First-principles data

Compound  Space group  Method  Formation energy [eV per atom]
Cs4F6Sr  R-3c, rhombohedral  r²SCAN  -3.21